DFT results

Calculations on SiTe2 in Ibam with r2SCAN+rVV10 yield a volume of 34.6 Å³/atom.

With HSE06, we obtain for GeNbO$_{6}$Y in P2$_{1}$/c a theoretical least direct gap of 4.71 eV and a theoretical band gap with spin-orbit coupling of 4.62 eV.

Calculations on Gd$_{4}$Ge$_{3}$NiO$_{13}$ in P6$_{3}$ with r²SCAN yield a density of 6.97 g/cm³, an energy above competing phases of 58 meV/atom and a cohesive energy of 5.99 eV/atom.

With PBEsol, we obtain for Ni$_{2}$RuTa in Cmcm a bulk modulus of 266 GPa.